DFT results

Ni2Ga3Sb (space group R-3m, no. 166) by r2SCAN meta-GGA → net magnetic moment μ 0.00 μ_B/atom
NiF3 (space group P312, no. 149) by r2SCAN meta-GGA → net magnetic moment μ 0.00 μ_B/atom
SnTa2WS6 (space group P6322) by r²SCAN+rVV10 → net magnetic moment μ 0.00 μ_B/atom
Sr4SiI2Br2 (space group C2/m, no. 12) by r²SCAN+rVV10 → net magnetic moment μ 0.00 μ_B/atom
Sr2NF (space group Fd-3m, no. 227) by HSEsol → net magnetic moment μ 0.00 μ_B/atom
Ti2TaNb (space group F-43m) by GGA-PBE → net magnetic moment μ 0.33 μ_B/atom
CsAsBr6 (space group R-3, no. 148) by r2SCAN meta-GGA → net magnetic moment μ 0.00 μ_B/atom
ScHfFe4 (space group F-43m, no. 216) by GGA-PBE → net magnetic moment μ 1.01 μ_B/atom
AuBr (space group Cmme, no. 67) by r²SCAN+rVV10 → net magnetic moment μ 0.00 μ_B/atom
TiNbCl8 (space group C2, no. 5) by r²SCAN+rVV10 → net magnetic moment μ 0.00 μ_B/atom
LiMgP (space group P63mc, no. 186) by r2SCAN meta-GGA → net magnetic moment μ 0.00 μ_B/atom
Na2PdCl6 (space group R-3, no. 148) by r2SCAN meta-GGA → net magnetic moment μ 0.00 μ_B/atom
BaGdMo2N5 (space group P4/mmm, no. 123) by r2SCAN meta-GGA (remark: the magnetic order is undecided) → net magnetic moment μ 0.72 μ_B/atom
U2Rh3Si (space group R-3m, no. 166) by GGA-PBE → net magnetic moment μ 0.53 μ_B/atom
NaLi2SrH6 (space group Fm-3m, no. 225) by r2SCAN meta-GGA → net magnetic moment μ 0.00 μ_B/atom
LiBC3 (space group Cmmm, no. 65) by GGA-PBEsol → net magnetic moment μ 0.00 μ_B/atom